{"formula": "IAtCl2", "sg": "P-1", "xc": "r2SCAN+D3(BJ)", "volume [Å³/atom]": 36}
{"formula": "InGa5P2As4", "sg": "P3m1", "xc": "MACE-MPA-0 (machine-learned potential)", "lowest optical phonon at the zone centre (negative if imaginary) [cm⁻¹]": 33.70}
{"formula": "Cs3SF", "sg": "Pm-3m", "xc": "WC", "hole mass (harmonic mean over directions) [m_e]": 0.797, "shear modulus (Hill average) [GPa]": 9.71, "Young's modulus (Hill average) [GPa]": 25.16, "elastic constant C11 [GPa]": 45.57, "elastic constant C12 [GPa]": 7.97}
{"formula": "Y5AsSe4", "sg": "Immm", "xc": "MACE-MPA-0 (machine-learned potential)", "formation energy [eV/atom]": -1.8}